Task: estimate the DFT-r2SCAN result for Rb₂SbBr₆ (Fm3̄m, No. 225) (-3% biaxial strain in the (001) plane).
Answer: density of states within about 0.2 eV of the Fermi level 0.301 states/eV per atom

Q: What does PET-MAD-S 1.6 (machine-learned potential) give for Sn4Ge4SeTe7 (Cm)?
A: The volume is 30 Å³ per atom.

Q: What does DFT-PBEsol give for an isolated sheet of GeBiSbTe₄ (+3% uniaxial strain along a shortest lattice vector)?
A: The lattice constant a is 4.354 Å, the lattice constant b is 7.271 Å, the mean distance to the nearest neighbour is 2.953 Å, the height between the outermost atoms is 10.94 Å, the shortest distance from Te to its first shell of neighbours is 2.786 Å and the longest distance from Te to its first shell of neighbours is 3.231 Å.

Q: What does MACE-MPA-0 (machine-learned potential) give for ordered Na₂Mo₀.₅W₀.₅O₄ (F4̄3m, No. 216) (+2.4% uniaxial strain along [110], other dimensions held)?
A: The energy relative to the unstrained cell is 2.015 meV/atom and the uniaxial stress, positive in tension is 1.800 GPa.

Task: estimate the DFT-r2SCAN result for coesite (SiO2) (C2/c) (+2.25% biaxial strain in the (001) plane, other dimensions held).
Answer: mean distance to the nearest neighbour 1.623 Å, shortest distance from Si to its first shell of neighbours 1.619 Å and longest distance from Si to its first shell of neighbours 1.632 Å

Task: estimate the DFT-PBEsol result for V2CrFe (P4/mmm).
Answer: volume 12 Å³ per atom

Q: What does DFT-PBEsol give for In₂GaN₃ (P3m1, No. 156)?
A: The elastic constant C44 is 51.95 GPa, the Poisson's ratio (Hill average) is 0.316, the Vickers hardness (empirical estimate) is 9.253 GPa, the longitudinal speed of sound in a polycrystal is 5.832 km/s, the transverse speed of sound in a polycrystal is 3.026 km/s and the elastic Debye temperature is 417.2 K.

Q: What does AM05 give for cubic perovskite PbZrO₃ (remark: doubtful)?
A: The hole mass (harmonic mean over directions) is 1.572 m_e.